DFT results

rhombohedral B4NPAs2 (space group R3m, no. 160)
functional: PET-MAD-S 1.6 (machine-learned potential)
shear modulus (Hill average): 84.66 GPa
Young's modulus (Hill average): 217.8 GPa
elastic constant C11: 259.0 GPa
elastic constant C12: 177.1 GPa
elastic constant C13: 52.07 GPa
elastic constant C33: 451.8 GPa

GeSc2SeTe3, sheet
functional: DFT-PBE
mean distance to the nearest neighbour: 2.810 Å
height between the outermost atoms: 10.94 Å
lattice constant a: 4.041 Å
mean distance from the Sc site to its 6 nearest neighbours: 2.928 Å

orthorhombic GaIn2PSb2 (space group Imm2, no. 44), [100]–[001] shear strain: +1.8%
functional: DFT-PBE
lowest optical phonon at the zone centre (negative if imaginary): 37.94 cm⁻¹

monoclinic H4MgZnO4 (space group C2/m, no. 12), -0.75% [010] uniaxial strain
functional: HSE06@PBE
calculated band gap: 4.99 eV

trigonal AlGaP2 (space group P3m1, no. 156), at the lattice parameters of GaAlAs2
functional: PET-MAD-S 1.6+D3(BJ) (machine-learned potential)
shear modulus (Hill average): 45.12 GPa
Young's modulus (Hill average): 105.0 GPa
elastic constant C11: 118.0 GPa
elastic constant C12: 26.52 GPa
elastic constant C13: 11.93 GPa
elastic constant C33: 131.8 GPa

tetragonal Zn2SnMgO4 (space group P-42m, no. 111)
functional: DFT-PBE
remark: without LO-TO splitting
highest zone-center phonon: 452 cm⁻¹

alpha-scandium
functional: DFT-PBE
density: 3.029 g/cm³
mean distance to the nearest neighbour: 3.215 Å
lattice constant a: 3.321 Å
lattice constant c: 5.162 Å
mean distance from the Sc site to its 12 nearest neighbours: 3.268 Å
experiment: density 2.989 g/cm³ (hexagonal close packed, 298 K), a = 3.31, c = 5.27 Å (293 K)

rhombohedral AlGaAsSb (space group R3m, no. 160)
functional: DFT-PBEsol
formation energy: -0.23 eV per atom